{"compound": "trigonal TaWMo2C4", "space_group": "P3m1, trigonal", "system": "(0001) plane strained biaxially by -1%", "method": "revTPSS", "calculated energy gap [eV]": 0.0}
{"compound": "monoclinic Hf2GeSiO8", "space_group": "P2/m, monoclinic", "system": "in the Hf2SnSiO8 lattice", "method": "r2SCAN", "calculated energy gap [eV]": 2.1}
{"compound": "Sr2Au2InGa5", "space_group": "C2", "system": "on the lattice of Sr2Zn2InGa5", "method": "r2SCAN", "calculated energy gap [eV]": 0.0}
{"compound": "tetragonal Sc3O4Br", "space_group": "P4/mmm, tetragonal", "method": "PBE0-1/3", "calculated energy gap [eV]": 4.5}
{"compound": "monoclinic TiNbSe4", "space_group": "C2/m, monoclinic", "method": "PBEsol", "calculated energy gap [eV]": 0.0}
{"compound": "tetragonal Co2PtPd", "space_group": "P4/mmm, tetragonal", "system": "↑↓↑↓ spin stacking of (100) planes", "method": "r2SCAN", "calculated energy gap [eV]": 0.0}
{"compound": "trigonal chromium(III) selenide (Cr2Se3)", "space_group": "P-31c, trigonal", "method": "HSE06", "calculated energy gap [eV]": 0.0}
{"compound": "cubic CrMn2Ni", "space_group": "Fm-3m, cubic", "method": "r2SCAN", "calculated energy gap [eV]": 0.0}